Relaxed structures from a DFT study of a Si vacancy near the interface of Al2O3 on 4H-SiC(0001)

They can include metastable forms and reference structures, such as a clean host or a free molecule. Learned potentials proposed many of the starting structures, and made any amorphous part.

A periodic cell (Al50C75H4O81Si74, charge -3, net moment 1 μB), relaxed in r2SCAN:
284
Lattice="11.0974 0 0 -0.4268 11.0892 0 0.2194 0.2714 24.2736" pbc="T T T"
C 8.17 0.786 0.115
C 10.322 3.072 0.213
C 7.308 3.738 0.198
C 4.276 4.43 0.165
C 6.477 6.647 0.211
C 0.429 8.196 0.202
C 5.575 9.618 0.173
C 0.048 0.081 0.287
C 5.169 1.51 0.306
C 3.422 7.51 0.275
C 8.668 8.902 0.259
C 2.579 10.471 0.272
C 2.206 2.329 0.369
C 1.288 5.229 0.369
C 9.456 5.97 0.416
Si 6.478 0.257 0.803
Si 8.601 2.513 0.787
Si 5.603 3.264 0.84
Si 4.733 6.183 0.765
Si 6.883 8.392 0.789
Si 0.454 1.832 0.883
Si 7.726 5.441 0.894
Si 1.699 7.009 0.868
Si 3.916 9.203 0.902
Si 0.867 9.889 0.88
Si 8.994 10.674 0.855
Si 3.486 1.067 0.977
Si 2.634 4.048 0.999
Si 10.703 4.733 1.049
Si 9.909 7.69 0.99
C 6.473 0.296 2.712
C 8.606 2.521 2.712
C 5.606 3.27 2.739
C 4.739 6.225 2.698
C 6.91 8.436 2.702
C 9.029 10.666 2.745
C 3.477 1.059 2.816
C 0.497 1.803 2.77
C 2.623 4.025 2.841
C 7.737 5.469 2.774
C 1.756 6.966 2.769
C 9.888 7.702 2.834
C 3.894 9.206 2.769
C 0.92 9.924 2.765
C 10.726 4.74 2.874
Si 1.762 0.558 3.423
Si 9.876 1.303 3.398
Si 6.899 2.03 3.366
Si 3.92 2.789 3.441
Si 9.004 4.236 3.432
Si 6.025 4.998 3.391
Si 3.054 5.759 3.423
Si 8.168 7.202 3.407
Si 5.191 7.949 3.362
Si 2.193 8.693 3.416
Si 10.308 9.439 3.419
Si 7.322 10.163 3.378
Si 4.35 10.913 3.417
Si 0.918 3.51 3.468
Si 0.07 6.477 3.467
C 1.774 0.561 5.301
C 9.888 1.307 5.285
C 6.9 2.042 5.258
C 3.919 2.784 5.313
C 0.93 3.513 5.335
C 9.026 4.256 5.304
C 6.036 5.008 5.279
C 3.062 5.748 5.308
C 0.08 6.477 5.333
C 8.179 7.215 5.285
C 5.193 7.958 5.261
C 2.205 8.694 5.298
C 10.321 9.441 5.293
C 7.328 10.171 5.261
C 4.344 10.916 5.288
Si 6.481 0.321 5.927
Si 3.488 1.052 5.944
Si 8.598 2.534 5.934
Si 5.635 3.279 5.934
Si 7.748 5.494 5.933
Si 4.77 6.243 5.94
Si 9.888 7.717 5.937
Si 6.903 8.452 5.916
Si 3.916 9.194 5.931
Si 0.928 9.926 5.948
Si 9.033 10.667 5.925
Si 0.496 1.786 5.957
Si 2.642 4.016 5.957
Si 10.739 4.748 5.958
Si 1.788 6.975 5.962
C 6.486 0.332 7.782
C 3.491 1.055 7.803
C 0.508 1.788 7.829
C 8.604 2.545 7.789
C 5.647 3.293 7.795
C 2.649 4.017 7.831
C 10.752 4.752 7.826
C 7.766 5.506 7.802
C 4.776 6.251 7.819
C 1.798 6.972 7.838
C 9.898 7.719 7.803
C 6.911 8.454 7.778
C 3.918 9.204 7.806
C 0.939 9.92 7.822
C 9.044 10.664 7.778
Si 8.608 8.958 8.438
Si 5.646 9.708 8.441
Si 8.191 0.809 8.479
Si 5.209 1.559 8.487
Si 2.231 2.284 8.48
Si 10.306 3.013 8.459
Si 7.346 3.784 8.461
Si 4.369 4.512 8.465
Si 1.365 5.243 8.475
Si 9.47 6.001 8.453
Si 6.493 6.738 8.46
Si 3.507 7.494 8.487
Si 0.506 8.197 8.465
Si 2.645 10.439 8.476
Si 10.744 11.143 8.467
C 8.338 0.841 10.242
C 5.098 1.683 10.253
C 10.316 3.041 10.327
C 4.363 4.552 10.347
C 9.491 6.02 10.319
C 6.51 6.726 10.336
C 8.623 8.959 10.309
C 5.616 9.52 10.252
C -0.305 11.115 10.347
C 2.203 2.308 10.383
C 7.365 3.811 10.364
C 1.369 5.244 10.372
C 3.49 7.513 10.396
C 0.515 8.181 10.355
C 2.645 10.462 10.383
Si 0.493 1.783 10.909
Si 8.587 2.474 10.884
Si 5.657 3.256 10.908
Si 2.666 4.03 10.944
Si 9.006 10.708 10.9
Si 3.569 1.125 10.963
Si 10.731 4.751 10.954
Si 7.81 5.543 11.024
Si 4.801 6.27 10.957
Si 1.792 6.955 10.974
Si 9.88 7.743 10.956
Si 6.923 8.472 10.985
Si 3.97 9.277 10.982
Si 0.956 9.896 10.985
H 0.522 1.726 12.385
H 4.778 6.247 12.45
O 10.62 4.708 12.544
O 8.563 2.5 12.574
O 5.67 3.324 12.585
O 2.8 4.06 12.635
O 1.833 6.879 12.65
O 9.738 7.899 12.614
O 6.926 8.311 12.585
O 4.033 9.503 12.603
O 0.886 9.624 12.634
O 9.122 10.735 12.556
O 3.732 1.24 12.67
O 8.003 5.727 12.657
O 6.478 0.727 13.037
Al 4.579 11.043 13.31
Al 4.144 3.035 13.529
Al 8.104 7.419 13.529
Al 9.397 4.036 13.63
Al 6.959 2.296 13.672
Al 10.105 9.435 13.68
Al 9.624 1.046 13.77
Al 1.8 8.408 13.796
Al 2.536 5.44 13.924
O 10.434 2.612 14.134
O 10.529 11.082 14.424
O 7.774 3.748 14.577
O 8.631 8.93 14.612
O 3.943 4.523 14.715
O 2.524 9.939 14.675
O 5.117 2.205 14.768
O 2.768 7.077 14.78
O 0.279 8.561 14.813
O 8.216 1.092 14.851
Al 1.113 11.058 14.902
O 2.045 1.645 15.041
O 1.291 4.542 15.007
O 9.784 5.197 15.048
Al 0.746 2.798 15.111
O 7.634 6.806 15.234
O 5.012 10.636 15.194
Al 7.981 5.115 15.677
Al 6.687 11.225 15.735
Al 0.133 5.474 15.988
Al 3.719 9.623 16.024
Al 4.705 1.322 16.198
Al 8.1 8.38 16.197
Al 4.443 4.343 16.381
Al 2.823 7.139 16.527
Al 0.317 8.567 16.624
O 0.531 10.599 16.637
O 10.918 2.373 16.662
O 0.951 6.845 16.73
O 6.215 4.382 16.774
O 4.509 8.01 16.778
O 6.35 1.341 16.938
O 7.285 9.987 16.877
O 2.274 8.83 16.96
O 4.024 2.751 17.144
O 3.373 11.11 17.056
O 9.641 8.43 17.179
O 8.877 5.062 17.311
O 3.256 5.514 17.288
Al 0.175 0.889 17.515
Al 6.803 2.925 17.653
O 0.321 4.662 17.65
O 7.251 7.434 17.712
Al 9.993 3.555 17.753
Al 1.86 10.411 17.888
O 8.479 2.619 18.094
Al 5.59 7.776 18.163
Al 8.622 6.482 18.332
O 1.756 1.083 18.39
Al 1.855 5.159 18.391
Al 3.225 2.077 18.538
O 9.598 11.221 18.538
O 0.521 9.059 18.663
Al 7.066 10.31 18.651
O 5.492 9.466 18.885
Al 9.844 9.069 18.981
O 2.347 3.535 19.194
O 10.552 2.646 19.282
Al 9.103 1.465 19.397
O 6.137 3.442 19.354
O 9.784 7.237 19.428
O 2.627 10.017 19.412
O 4.547 1.176 19.49
O 5.333 6.451 19.496
O 7.32 0.796 19.574
O 8.133 9.306 19.611
O 1.667 6.418 19.684
Al 4.262 10.464 19.659
O 8.108 5.507 19.752
Al 1.742 8.399 19.834
Al 6.45 5.1 19.907
Al 0.976 2.824 20.086
Al 5.901 2.025 20.428
O 3.351 8.113 20.597
Al 9.403 6.273 20.91
O 10.174 9.697 20.944
O 1.488 1.364 21.04
Al 4.413 6.881 21.03
O 9.586 1.14 21.203
O 0.677 4.163 21.191
Al 1.494 5.796 21.417
Al 8.489 9.18 21.402
O 4.499 10.309 21.425
Al 11.129 0.256 21.483
O 1.34 9.058 21.533
O 4.417 2.552 21.605
O 3.416 5.464 21.595
O 10.996 6.824 21.732
O 8.264 7.388 21.711
O 7.186 2.329 21.789
O 6.43 5.135 21.764
O 5.71 7.864 21.84
O 9.236 4.679 22.005
Al 3.003 9.331 22.023
O 7.248 10.346 21.98
Al 2.967 1.447 22.105
Al 8.237 0.932 22.381
Al 7.642 3.947 22.504
Al -0.027 8.5 22.535
Al 5.728 9.581 22.485
Al 3.939 4.06 22.609
Al 6.864 6.771 22.558
Al 10.836 4.202 22.728
O 2.741 10.966 23.016
O 0.375 0.351 23.134
O 3.524 8.063 23.122
O 9.356 9.135 23.114
O 2.596 2.822 23.166
O 1.226 5.262 23.213
H 5.362 1.774 23.486
H 9.73 6.29 23.603

A periodic cell (Al50C75H4O81Si74, charge -3, net moment 1 μB), relaxed in r2SCAN:
284
Lattice="11.0974 0 0 -0.4268 11.0892 0 0.2194 0.2714 24.2736" pbc="T T T"
C 8.176 0.774 0.118
C 10.328 3.055 0.205
C 7.315 3.726 0.2
C 4.282 4.417 0.167
C 6.485 6.636 0.214
C 0.438 8.18 0.21
C 5.583 9.607 0.167
C 0.057 0.066 0.288
C 5.175 1.494 0.303
C 3.43 7.493 0.26
C 8.68 8.89 0.253
C 2.586 10.454 0.272
C 2.212 2.314 0.372
C 1.295 5.213 0.37
C 9.461 5.956 0.412
Si 6.483 0.243 0.808
Si 8.607 2.499 0.791
Si 5.609 3.247 0.841
Si 4.74 6.169 0.766
Si 6.89 8.38 0.79
Si 0.459 1.816 0.885
Si 7.732 5.428 0.899
Si 1.709 6.992 0.869
Si 3.924 9.185 0.897
Si 0.874 9.875 0.885
Si 9.001 10.659 0.858
Si 3.492 1.049 0.979
Si 2.64 4.031 1.004
Si 10.708 4.717 1.046
Si 9.913 7.675 0.993
C 6.474 0.273 2.713
C 8.605 2.5 2.71
C 5.608 3.247 2.736
C 4.742 6.205 2.693
C 6.912 8.417 2.701
C 9.029 10.644 2.746
C 3.479 1.036 2.814
C 0.498 1.782 2.768
C 2.626 4.003 2.84
C 7.739 5.451 2.772
C 1.76 6.946 2.764
C 9.888 7.684 2.833
C 3.896 9.183 2.763
C 0.923 9.904 2.764
C 10.726 4.718 2.867
Si 1.764 0.536 3.426
Si 9.875 1.281 3.397
Si 6.898 2.004 3.371
Si 3.921 2.764 3.442
Si 9.004 4.214 3.429
Si 6.026 4.974 3.389
Si 3.057 5.738 3.422
Si 8.167 7.183 3.412
Si 5.191 7.928 3.367
Si 2.195 8.672 3.418
Si 10.311 9.419 3.425
Si 7.321 10.14 3.385
Si 4.35 10.888 3.421
Si 0.919 3.49 3.464
Si 0.069 6.456 3.462
C 1.772 0.535 5.299
C 9.881 1.279 5.278
C 6.893 2.004 5.261
C 3.916 2.753 5.31
C 0.927 3.49 5.325
C 9.02 4.227 5.296
C 6.035 4.977 5.27
C 3.061 5.724 5.3
C 0.073 6.452 5.321
C 8.174 7.191 5.289
C 5.189 7.931 5.264
C 2.202 8.67 5.294
C 10.322 9.417 5.298
C 7.321 10.14 5.267
C 4.337 10.885 5.291
Si 6.468 0.28 5.946
Si 0.49 1.761 5.944
Si 8.589 2.502 5.927
Si 5.63 3.248 5.931
Si 2.642 3.992 5.948
Si 10.733 4.723 5.945
Si 7.744 5.466 5.929
Si 4.772 6.211 5.939
Si 9.886 7.691 5.939
Si 6.893 8.423 5.932
Si 3.908 9.164 5.949
Si 9.026 10.639 5.925
Si 3.484 1.02 5.955
Si 1.781 6.95 5.954
Si 0.933 9.901 5.959
C 6.459 0.273 7.808
C 3.478 1.019 7.814
C 0.493 1.763 7.806
C 8.588 2.508 7.781
C 5.639 3.253 7.788
C 2.647 3.991 7.813
C 10.741 4.722 7.807
C 7.764 5.472 7.797
C 4.782 6.208 7.805
C 1.781 6.944 7.811
C 9.894 7.693 7.805
C 6.895 8.418 7.798
C 3.898 9.159 7.816
C 0.945 9.897 7.836
C 9.031 10.632 7.777
Si 10.292 2.987 8.431
Si 7.331 3.753 8.442
Si 1.359 5.22 8.445
Si 9.468 5.972 8.443
Si 8.594 8.922 8.438
Si 10.737 11.118 8.448
Si 8.162 0.768 8.471
Si 5.192 1.523 8.499
Si 2.211 2.264 8.456
Si 4.367 4.478 8.464
Si 6.486 6.693 8.468
Si 3.495 7.434 8.503
Si 0.51 8.171 8.468
Si 5.597 9.635 8.501
Si 2.661 10.399 8.535
C 8.284 0.802 10.239
C 5.066 1.658 10.258
C 2.15 2.316 10.34
C 10.283 3.018 10.299
C 1.344 5.212 10.32
C 9.493 5.992 10.315
C 3.468 7.357 10.315
C 8.605 8.921 10.312
C 5.527 9.349 10.307
C 10.766 11.101 10.316
C 7.345 3.772 10.351
C 4.369 4.496 10.361
C 6.519 6.644 10.353
C 0.523 8.168 10.363
C 2.65 10.476 10.459
Si 8.565 2.444 10.811
Si 3.504 1.154 10.935
Si 0.458 1.768 10.876
Si 5.638 3.205 10.88
Si 2.64 4.024 10.9
Si 10.744 4.721 10.915
Si 4.766 6.241 10.939
Si 1.813 6.911 10.945
Si 9.893 7.723 10.946
Si 8.983 10.681 10.855
Si 7.827 5.488 11.011
Si 6.903 8.381 10.99
Si 0.947 9.904 10.972
Si 4.065 9.562 11.417
H 0.437 1.72 12.365
H 4.762 6.189 12.438
O 4.836 10.647 12.446
O 8.492 2.489 12.516
O 10.693 4.663 12.513
O 9.083 10.746 12.518
O 3.439 1.434 12.629
O 5.678 3.159 12.634
O 2.771 4.089 12.601
O 1.666 6.706 12.628
O 9.764 7.885 12.619
O 6.957 8.217 12.595
O 3.301 8.756 12.632
O 0.751 9.725 12.629
O 8.112 5.606 12.679
Al 4.01 3.013 13.488
Al 8.171 7.428 13.542
Al 9.385 4.235 13.582
Al 1.9 8.324 13.559
Al 10.133 9.508 13.605
Al 4.354 0.22 13.701
Al 9.542 1.103 13.655
Al 7.068 2.549 13.654
Al 2.454 5.419 13.865
O 10.243 2.686 14.168
O 7.845 1.063 14.465
O 10.361 11.159 14.473
O 4.863 1.805 14.599
O 7.764 3.839 14.631
O 8.723 8.925 14.609
O 3.917 4.402 14.722
O 2.752 7.019 14.741
O 2.713 10.364 14.702
O 0.486 8.84 14.785
Al 0.986 11.008 14.882
O 1.869 1.631 15.018
O 1.234 4.529 14.995
O 9.771 5.336 15.023
Al 0.619 2.804 15.079
O 7.612 6.869 15.238
O 5.106 10.631 15.397
Al 7.99 5.214 15.711
Al 7.132 0.182 15.782
Al 0.134 5.51 15.984
Al 3.763 9.678 16.1
Al 8.14 8.434 16.194
Al 4.752 1.292 16.276
Al 4.401 4.397 16.402
Al 2.8 7.173 16.472
Al 0.34 8.64 16.588
O 10.848 2.424 16.674
O 0.928 6.918 16.661
O 0.507 10.639 16.666
O 6.184 4.452 16.781
O 4.486 8.015 16.814
O 6.427 1.493 16.874
O 2.28 8.905 16.875
O 7.414 10.093 16.89
O 4.061 2.761 17.118
O 9.673 8.454 17.178
O 3.415 11.153 17.203
O 8.888 5.121 17.309
O 3.224 5.544 17.271
Al 0.166 0.945 17.515
Al 6.814 3.035 17.693
O 0.327 4.723 17.658
O 7.265 7.496 17.708
Al 10.002 3.613 17.793
Al 1.842 10.441 17.918
O 8.479 2.705 18.148
Al 5.594 7.798 18.18
Al 8.636 6.544 18.341
O 1.744 1.127 18.402
Al 1.871 5.165 18.415
Al 3.248 2.074 18.515
O 9.599 11.271 18.549
O 0.561 9.073 18.655
Al 7.121 10.335 18.674
O 5.525 9.511 18.855
Al 9.884 9.088 18.999
O 2.378 3.544 19.177
O 10.575 2.681 19.292
Al 9.115 1.51 19.419
O 6.132 3.488 19.375
O 9.818 7.258 19.437
O 2.631 10.038 19.433
O 4.572 1.209 19.495
O 5.348 6.479 19.51
O 7.342 0.825 19.562
O 8.163 9.304 19.616
Al 4.275 10.492 19.64
O 8.121 5.544 19.74
O 1.683 6.43 19.691
Al 1.76 8.405 19.849
Al 6.465 5.141 19.935
Al 1.013 2.818 20.079
Al 5.904 2.058 20.448
O 3.383 8.131 20.576
Al 9.425 6.281 20.915
O 10.197 9.723 20.921
O 1.508 1.364 21.042
Al 4.423 6.9 21.063
O 9.602 1.17 21.214
O 0.707 4.16 21.184
Al 1.51 5.796 21.428
Al 8.521 9.188 21.41
O 4.523 10.321 21.411
Al 11.141 0.272 21.487
O 1.358 9.037 21.542
O 4.427 2.56 21.614
O 3.43 5.468 21.596
O 11.013 6.821 21.738
O 8.284 7.396 21.712
O 7.2 2.341 21.787
O 6.456 5.154 21.774
O 5.737 7.881 21.843
O 9.255 4.676 21.991
Al 3.026 9.335 22.017
O 7.274 10.358 21.97
Al 2.982 1.442 22.114
Al 8.251 0.943 22.391
Al 7.66 3.955 22.513
Al 5.753 9.6 22.478
Al 3.936 4.06 22.62
Al 6.886 6.786 22.569
Al 0.002 8.485 22.561
Al 10.854 4.186 22.721
O 2.757 10.956 23.01
O 0.391 0.337 23.135
O 3.529 8.035 23.099
O 9.383 9.136 23.106
O 2.598 2.814 23.167
O 1.24 5.248 23.211
H 5.37 1.755 23.484
H 9.733 6.276 23.599

A periodic cell (Al50C75H4O81Si74, charge -3, net moment 1 μB), relaxed in r2SCAN:
284
Lattice="11.0974 0 0 -0.4268 11.0892 0 0.2194 0.2714 24.2736" pbc="T T T"
C 8.198 0.762 0.14
C 10.354 3.08 0.218
C 7.329 3.707 0.232
C 4.298 4.415 0.162
C 6.504 6.634 0.191
C 0.475 8.192 0.164
C 5.614 9.585 0.232
C 0.052 0.095 0.303
C 5.197 1.472 0.294
C 2.241 2.293 0.341
C 3.486 7.498 0.284
C 8.699 8.888 0.277
C 2.659 10.326 0.251
C 1.322 5.225 0.393
C 9.484 5.957 0.427
Si 6.508 0.227 0.802
Si 8.635 2.487 0.787
Si 5.615 3.224 0.828
Si 4.766 6.165 0.755
Si 6.915 8.374 0.801
Si 0.944 9.896 0.829
Si 3.496 0.941 0.868
Si 0.484 1.829 0.875
Si 7.749 5.421 0.88
Si 1.748 7.003 0.851
Si 9.022 10.658 0.889
Si 2.662 4.01 0.987
Si 9.95 7.681 0.968
Si 3.94 9.186 0.962
Si 10.733 4.721 1.058
C 6.489 0.267 2.732
C 8.63 2.492 2.728
C 5.622 3.234 2.743
C 4.766 6.193 2.705
C 6.934 8.399 2.729
C 3.492 1.017 2.772
C 0.518 1.783 2.779
C 2.643 3.993 2.84
C 7.756 5.443 2.776
C 1.785 6.949 2.769
C 9.919 7.677 2.832
C 3.932 9.161 2.83
C 0.922 9.901 2.756
C 9.035 10.633 2.783
C 10.748 4.718 2.889
Si 1.786 0.527 3.397
Si 9.899 1.273 3.395
Si 6.917 1.995 3.358
Si 3.931 2.738 3.41
Si 9.024 4.208 3.423
Si 6.042 4.963 3.379
Si 3.077 5.729 3.41
Si 8.195 7.172 3.399
Si 5.215 7.911 3.378
Si 2.211 8.675 3.41
Si 10.329 9.413 3.413
Si 7.332 10.13 3.386
Si 4.36 10.884 3.41
Si 0.94 3.482 3.462
Si 0.097 6.455 3.457
C 1.79 0.525 5.301
C 9.905 1.273 5.298
C 6.914 2.002 5.273
C 3.931 2.742 5.306
C 0.945 3.481 5.34
C 9.04 4.221 5.31
C 6.052 4.971 5.282
C 3.078 5.712 5.312
C 0.095 6.444 5.338
C 8.199 7.178 5.293
C 5.211 7.915 5.287
C 2.212 8.659 5.307
C 10.332 9.405 5.304
C 7.334 10.132 5.287
C 4.352 10.882 5.303
Si 6.483 0.276 5.917
Si 3.496 1.016 5.935
Si 0.518 1.753 5.948
Si 8.615 2.499 5.918
Si 5.643 3.244 5.91
Si 2.658 3.977 5.946
Si 10.754 4.714 5.947
Si 7.763 5.459 5.921
Si 4.784 6.203 5.939
Si 9.904 7.68 5.932
Si 6.916 8.406 5.918
Si 3.923 9.151 5.928
Si 0.94 9.89 5.94
Si 9.046 10.63 5.912
Si 1.801 6.939 5.957
C 6.479 0.27 7.817
C 3.5 1.012 7.814
C 0.525 1.751 7.835
C 8.614 2.505 7.798
C 5.654 3.256 7.791
C 2.661 3.97 7.833
C 10.757 4.709 7.83
C 7.778 5.464 7.806
C 4.787 6.207 7.83
C 1.802 6.927 7.841
C 9.905 7.68 7.811
C 6.921 8.404 7.793
C 3.914 9.154 7.814
C 0.945 9.881 7.826
C 9.049 10.627 7.788
Si 8.187 0.768 8.406
Si 5.21 1.527 8.422
Si 7.353 3.754 8.447
Si 8.614 8.907 8.439
Si -0.34 11.107 8.447
Si 2.248 2.239 8.503
Si 10.325 2.974 8.451
Si 4.369 4.479 8.454
Si 1.375 5.196 8.466
Si 9.482 5.962 8.451
Si 6.502 6.685 8.466
Si 3.506 7.442 8.506
Si 0.515 8.153 8.466
Si 5.628 9.617 8.451
Si 2.648 10.388 8.494
C 8.329 0.816 10.23
C 5.105 1.719 10.236
C 10.315 2.966 10.339
C 4.366 4.495 10.35
C 9.502 5.977 10.328
C 8.618 8.905 10.323
C 5.586 9.342 10.262
C 10.754 11.091 10.332
C 2.278 2.226 10.405
C 7.373 3.788 10.371
C 1.369 5.173 10.36
C 6.521 6.65 10.357
C 3.485 7.445 10.4
C 0.515 8.131 10.364
C 2.612 10.389 10.388
Si 0.544 1.734 10.922
Si 8.576 2.489 10.913
Si 5.676 3.296 10.932
Si 9.016 10.623 10.917
Si 2.664 3.959 10.95
Si 10.743 4.704 10.951
Si 7.841 5.51 11.04
Si 4.787 6.229 10.963
Si 1.796 6.886 10.977
Si 9.896 7.697 10.98
Si 6.932 8.373 11.003
Si 0.925 9.856 10.969
Si 3.729 0.91 11.149
Si 3.949 9.272 11.133
O 4.629 10.865 11.914
H 0.502 1.686 12.403
O 10.632 4.665 12.54
H 4.79 6.17 12.456
O 8.398 2.409 12.568
O 5.652 3.19 12.608
O 2.796 4.053 12.635
O 1.753 6.775 12.648
O 9.736 7.879 12.637
O 6.929 8.252 12.607
O 0.802 9.664 12.621
O 9.038 10.726 12.554
O 8.067 5.649 12.691
O 3.508 1.303 12.813
O 3.483 8.966 12.758
Al 3.92 10.66 13.497
Al 4.022 2.952 13.569
Al 8.12 7.434 13.604
Al 9.499 1.091 13.72
Al 9.357 4.241 13.673
Al 1.921 8.392 13.665
Al 10.137 9.44 13.707
Al 6.902 2.512 13.841
Al 2.499 5.428 13.924
O 10.251 2.675 14.169
O 10.413 11.15 14.43
O 7.835 1.027 14.53
O 7.759 3.847 14.623
O 5.184 2.096 14.699
O 8.672 8.903 14.65
O 2.583 10.185 14.656
O 3.891 4.424 14.75
O 2.803 7.067 14.751
O 0.401 8.692 14.796
Al 1.017 11.113 14.913
O 1.942 1.716 15.012
O 1.212 4.585 14.973
O 5.057 10.487 15.038
Al 0.632 2.855 15.1
O 9.731 5.36 15.061
O 7.525 6.858 15.267
Al 7.845 5.193 15.775
Al 6.587 11.193 15.757
Al 0.109 5.565 15.983
Al 3.789 9.655 16.09
Al 4.665 1.442 16.253
Al 8.067 8.416 16.276
Al 4.4 4.429 16.438
Al 2.863 7.214 16.498
Al 0.354 8.63 16.632
O 0.535 10.659 16.626
O 10.906 2.461 16.674
O 6.193 4.383 16.728
O 0.998 6.903 16.705
O 4.53 8.083 16.798
O 6.321 1.362 16.89
O 2.294 8.918 16.868
O 7.321 10.063 16.886
O 3.431 11.158 17.014
O 4.016 2.819 17.191
O 9.665 8.468 17.167
O 8.771 5.125 17.324
O 3.248 5.59 17.264
Al 0.203 0.969 17.506
O 0.241 4.771 17.62
Al 6.788 2.926 17.664
Al 9.909 3.645 17.738
O 7.174 7.54 17.809
Al 1.892 10.484 17.879
O 8.461 2.607 17.956
O 1.803 1.133 18.331
Al 1.794 5.3 18.344
Al 8.489 6.493 18.412
Al 5.389 7.846 18.386
O 10.046 0.278 18.488
Al 3.19 2.18 18.633
O 0.586 9.024 18.609
Al 7.153 10.355 18.713
Al 9.937 8.948 18.986
O 5.563 9.616 18.97
O 2.261 3.672 19.113
O 10.383 2.894 19.316
O 6.158 3.396 19.334
Al 9.134 1.521 19.415
O 9.758 7.19 19.42
O 2.59 10.073 19.422
O 5.469 6.281 19.491
O 7.354 0.867 19.56
O 4.514 1.173 19.551
O 3.752 7.954 19.612
O 1.631 6.497 19.652
Al 1.965 8.37 19.724
O 8.318 9.416 19.658
O 8.153 5.414 19.792
Al 4.216 10.422 19.823
Al 0.811 3.184 20.041
Al 6.507 4.995 19.996
Al 5.932 2.004 20.442
Al 4.403 6.909 20.837
O 1.28 1.805 20.938
Al 9.377 6.238 20.942
O 9.643 1.022 21.141
O 10.441 9.632 21.085
O 0.615 4.467 21.163
Al 0.316 0.316 21.534
O 4.374 2.681 21.519
Al 1.464 6.086 21.458
Al 8.576 9.217 21.466
O 3.396 5.616 21.593
O 1.743 8.391 21.554
O 4.342 10.272 21.603
O 8.225 7.404 21.665
O 5.668 7.82 21.741
Al 2.817 1.611 21.846
O 7.216 2.285 21.806
O 6.458 5.069 21.816
O 10.867 6.825 21.79
O 7.208 10.289 21.999
O 1.801 11.038 21.963
O 9.219 4.663 22.059
Al 8.337 0.862 22.377
Al 0.045 8.477 22.447
Al 6.833 6.762 22.513
Al 5.636 9.485 22.546
Al 7.662 3.893 22.553
Al 3.91 4.148 22.578
Al 2.796 9.706 22.592
Al 10.862 4.294 22.737
O 2.6 2.834 23.142
O 9.372 9.093 23.144
O 11.053 0.532 23.196
O 1.26 5.329 23.233
O 3.711 8.228 23.166
H 5.408 1.735 23.472
H 9.754 6.289 23.614
